Compound, Symmetry, Theory, Magnetic moment [μB per atom]
Mn2Pt3Pd3, P1, DFT (PBEsol), 0.00
Sr2CoGa2O6, C2/m, OFR2, 0.27
Ti3Si, Fm-3m, HSEsol, 0.47
YMnCoGe2, I-4m2, DFT-LDA, 0.41